Calculated properties

W2IrRh (space group Cmmm) was studied in r2SCAN, where its DOS within ~0.2 eV of E_F equals 0.449 states/eV per atom, its average v_F equals 7.026 10⁵ m/s, its isotropic shear modulus μ (Hill approximation) equals 184.7 GPa, its E_Hill equals 469.0 GPa, its isotropic Poisson ratio (VRH) equals 0.270 and its longitudinal acoustic velocity (polycrystalline average) equals 5.619 km s⁻¹.
tetragonal molybdenum digermanide was studied in r²SCAN+D3(BJ)-ATM, where its DOS within ~0.2 eV of E_F equals 0.151 states/eV per atom and its average v_F equals 4.287 10⁵ m/s.
TaRhCoZn (space group I-4m2) (under 20 GPa) was studied in r²SCAN+rVV10, where its DOS within ~0.2 eV of E_F equals 0.316 states/eV per atom and its average v_F equals 5.883 10⁵ m/s.
Within SG4, Fr2WOCl5 (space group I4mm) (+3% biaxial strain in the (001) plane, other dimensions held) (remark: doubtful: the average over energy may be far from the value at the Fermi level itself, and can even change the other way) is found to have a DOS within ~0.2 eV of E_F of 0.545 states/eV per atom.
Hf2GaN (space group P63/mmc) was studied in PBEsol, where its DOS within ~0.2 eV of E_F equals 0.296 states/eV per atom.
KNaSn2Bi2 (space group P4mm) was studied in vdW-DF2, where its DOS within ~0.2 eV of E_F equals 0.515 states/eV per atom.
CaZr2Pt2 (space group I4/mmm) was studied in HSEsol, where its DOS within ~0.2 eV of E_F equals 0.360 states/eV per atom.
Within rev-vdW-DF2, IrGa2 (space group P-62m) is found to have a DOS within ~0.2 eV of E_F of 0.377 states/eV per atom.